First-principles data

| compound | case | functional | remark | result |
|---|---|---|---|---|
| Cl–Si(100)(2×1) with one Si–Cl bond per dimer atom | band of the Si-Cl stretch of Cl bonded to Si (mixed with the motion of the slab's own bonds; the higher in wavenumber of 2 such; one mode per cell), cell area 1.2 nm² | GGA-PBEsol | not checked against measurements | out-of-plane IR intensity per cell 94 km/mol |
| OSiMe3/OH-terminated a-SiO2 (2.1 and 2.1 groups/nm², respectively) | band of the antisymmetric Si-O stretch of O bonded to two Si (the 3rd highest in wavenumber of 3 such; one mode per cell), cell area 1.5 nm² | GGA-PBEsol | not checked against measurements; one small patch, and a learned potential made the glass; rough, from few k-points | IR band intensity per simulation cell (sum over both field directions parallel to the surface) 280 km/mol |